DFT results

At the DFT-HSE06 level, Zr_V in Nb₂VMo [F-43m] (on 1 of 8 sublattice sites) shows a mean density of states in a window of roughly ±0.4 eV centred on EF of 0.967 states/eV per atom.

According to DFT-PBEsol, the Ti₄RhAg(110) surface [P4/mmm] (4.2 Å slab) has a mean density of states in a window of roughly ±0.2 eV centred on EF of 1.671 states/eV per atom.

According to DFT-PBEsol, Mo₇Cr [R-3m] has a mean density of states in a window of roughly ±0.4 eV centred on EF of 0.744 states/eV per atom.

At the DFT-HSE06 level, neutral V_Ni (site 1 of 2) in D022 WNi₃ (36 atoms per supercell) shows a mean density of states in a window of roughly ±0.4 eV centred on EF of 0.466 states/eV per atom.

According to r²SCAN-L, P_C (next to 3 Hf and 3 Ti) in HfWTi₂C₄ [R-3m] (on 1 of 16 sublattice sites) (remark: doubtful: it includes the strain energy of another functional's geometry) has a substitution energy of 1.2 eV.

At the HISS level, a 2D sheet of TiSnS₃Se [Cm] (2 monolayers) (remark: doubtful) shows an electron affinity χ of 6.4 eV.

At the DFT-HSE06 level, the (010) surface of TiTaW2 [Imm2] (6.8 Å film) shows an electron work function of 4.9 eV.

According to DFT-r2SCAN, neutral V_O in Mg₂FeO₄ [I4₁/amd] (28 atoms per supercell) has a mean density of states in a window of roughly ±0.4 eV centred on EF of 0.277 states/eV per atom, a degree of spin polarisation around EF of 99.95 %, a total spin moment ms of the cell of 18 μB and a maximum local spin moment of 3.729 μB.

According to DFT-HSE06, InGa₅N₃As₃ [P3m1] has a computed E_gap (HOMO-LUMO) of 0.000 eV.

According to PET-MAD-S 1.6 (machine-learned potential), Ti₄Ru₅Al [P4/mmm] has a bulk modulus B0 of 174 GPa.

According to r²SCAN-L, neutral Seᵢ in Y₂MnSe₄ [Fd-3m] (28 atoms per supercell) has a total spin moment ms of the cell of 20 μB and a maximum local spin moment of 4.394 μB.

At the HSE06+D3 level, a 2D sheet of AgGaP₂S₆ [C2] (1 layer thick) shows a computed min. direct gap of 2.741 eV and a hole conductivity effective mass (directional harmonic mean) of 0.971 mₑ.

At the DFT-r2SCAN level, Ti_Ta (site 1 of 2) in HfTa₂MoC₃ [R3m] (on 1 of 8 sublattice sites) shows an a-axis length of 3.114 angstrom, a lattice constant c of 30.79 angstrom, a doped-site bond distance d_avg, averaged over the 3 nearest neighbours of 2.138 angstrom and a ΔV/V (per-atom volumes) of -0.393 %.

At the r²SCAN+SOC level, neutral Si_S in AuCu₂SiS₄ [I-42m] (32 atoms per supercell) shows a mean density of states in a window of roughly ±0.4 eV centred on EF of 0.407 states/eV per atom.

At the r²SCAN+SOC level, the TiNb₂CN₂(110) surface [I4/mmm] (8.7 Å slab) shows a computed bandgap of 0.0 eV.

According to DFT-HSE06, neutral V_O (site 3 of 6) in HfTi₂O₆ [P1] (36 atoms per supercell) has a computed largest energy gap near the Fermi level of 2.562 eV, a computed E_gap (HOMO-LUMO) of 1.605 eV and a maximum local spin moment of 0.705 μB.